At the r2SCAN meta-GGA level, InZr₂Te₄ [P2/m, No. 10] shows a bulk modulus B of 26 GPa. At the r2SCAN meta-GGA level, TbNb₆Sn₆(0001) surface [P6/mmm, No. 191] shows a specific surface energy of 1.4 J m⁻². According to r2SCAN+rVV10, BiGaS₃ [P2₁/m, No. 11] has a largest eigenvalue of κ_lat (r2SCAN, phonon BTE, T = 300 K) of 6.49 W/m·K. According to Boltzmann equation in PET-MAD, on a structure that the potential relaxed and DFT didn't, Sc₄SnGe₂O₁₂ [P-1, No. 2] (temperature: 300, grain: 20) has a fractional contribution of the wave-like channel to κph at room temperature from the BTE using a machine-learning potential (MLP) of 23.93 %, a relative weight of the four-phonon channel in the scattering of phonons that carry heat, from MLIP-based Boltzmann transport at room temperature of 6.0 %, a κ-weighted median phonon MFP (MLIP, BTE, 300 K) of 12.2 nm, an a-axis lattice thermal conductivity at room temperature (BTE, machine-learned potential) of 3.02 W/m·K, a BTE-calculated LTC along the b axis at room temperature using a machine-learning force field (MLFF) of 3.85 W/m·K and a c-axis phonon thermal conductivity κph at room temperature (Boltzmann transport equation, MLFF) of 2.91 W/m·K. At the r2SCAN meta-GGA level, ZnMoO4 [P2/c] shows a high-frequency dielectric constant ε∞ of 5.46, a min. optical phonon freq. (Γ point) of 91 cm^-1, a maximum zone-center phonon frequency with LO-TO splitting of 899 cm^-1, an ω_min of the polar optical modes of 130 cm^-1 and a birefringence in the static limit of 1.29. At the r2SCAN, with independent particles level, BaAu₄Cd₄ [P4₂/nmc, No. 137] shows an extinction coefficient k of the film at 248 nm of 1.71 and a film refractive index at 248 nm of 1.22. At the r2SCAN meta-GGA level, Y₂IrGe [P2₁/m, No. 11] shows a modulus of rigidity (G) of 31 GPa and a Young's modulus of elasticity of 83 GPa. At the perturbation theory (r2SCAN) level, ScRhTe [F-43m] (temperature: 600, bands: hse06, carriers: holes, doping: 19) shows a clamped-ion permittivity ε∞ used for AMSET transport calculations of 15.1. At the r2SCAN meta-GGA level, Ti₆ON₂ [P4₂/mnm, No. 136] (spin-orbit: if heavy) shows a minimum over directions of the phonon-limited resistivity ρ at room temperature (r2SCAN, with SOC correction if any) of 18.46 micro-ohm cm, a ratio of worst-direction to best-direction resistivity in r2SCAN, after any SOC correction of 3.20, a phonon-limited resistivity at 77 K from the Ziman formula (r2SCAN, including any spin-orbit correction) of 2.51 micro-ohm cm, a (1/ρ)(dρ/dT) of the phonon-limited resistivity at room temperature in r2SCAN with any SOC correction of 0.443 % per K, a r2SCAN Drude scattering time τ of electrons at room temperature, including any SOC correction of 13.5 fs and a plasma frequency ωp (r²SCAN, with any spin-orbit correction) of 3.26 eV. At the r2SCAN meta-GGA level, Hf2Cr3Si [P63/mmc] shows a net magnetization of 0.0 μB/atom. At the Eliashberg theory (on r2SCAN's linear response, with PBEsol's spin-orbit correction) level, HgSn₃SbP [P2₁/m, No. 11] shows a Sommerfeld constant from r2SCAN with any spin-orbit coupling correction included of 7.97 mJ/(mol K²), an anisotropic Migdal–Eliashberg critical temperature Tc (r²SCAN, SOC-corrected where applicable) of 3.2 K, an electron-phonon coupling strength of 0.86, an isotropic Eliashberg Tc of 3.2 K, a r2SCAN pairing gap variation over the Fermi surface, with spin-orbit correction if any of 21 % and a London magnetic penetration depth of the defect-free crystal (r2SCAN plus any SOC correction) of 81 nm. According to HSE06 hybrid DFT, Ga₈O₅(BO₄)(BO₃)₃ [Cm, No. 8] has a volume of 11 Å³/atom. According to r2SCAN meta-GGA, Ca₂Pd₂Ga [C2/c, No. 15] has an electrical resistivity of a square nanowire 8 nm wide at room temperature (r2SCAN, with any SOC correction) of 36.0 micro-ohm cm, a r2SCAN Drude scattering time τ of electrons at room temperature, including any SOC correction of 31.6 fs, a phonon-limited resistivity at 77 K from the Ziman formula (r2SCAN, including any spin-orbit correction) of 3.44 micro-ohm cm, a plasma frequency ωp (r²SCAN, with any spin-orbit correction) of 2.86 eV, a (1/ρ)(dρ/dT) of the phonon-limited resistivity at room temperature in r2SCAN with any SOC correction of 0.352 % per K and a ratio of worst-direction to best-direction resistivity in r2SCAN, after any SOC correction of 3.05. At the HSE06 hybrid DFT level, Ba₃SnN [P4/mmm, No. 123] shows a maximum atomic magnetic moment μ_max of 0.31 μ_B and a μ_0M_s of 0.02 T. At the r2SCAN meta-GGA level, ordered CdTe₀.₅Se₀.₅ [R3m, No. 160] shows a lattice thermal conductivity along the a axis at room temperature from the Boltzmann transport equation with r2SCAN of 4.34 W/m·K, a b-axis κl at room temperature obtained by solving the BTE with the r²SCAN functional of 4.34 W/m·K, a κph ∥ c (300 K, BTE, r2SCAN) of 4.25 W/m·K, a cutoff MFP giving half of the total lattice thermal conductivity at room temperature by the BTE with the r2SCAN meta-GGA of 125.6 nm, a r2SCAN-BTE orientationally averaged lattice thermal conductivity at room temperature in the isotopically pure limit of 4.37 W/m·K and a 4-phonon to total scattering rate ratio for heat-carrying modes (phonon BTE, r2SCAN, 300 K) of 26.2 %. According to r2SCAN+rVV10, SrPdPtAs₂(302) surface [P2₁/c, No. 14] has a specific surface energy of 0.9 J m⁻².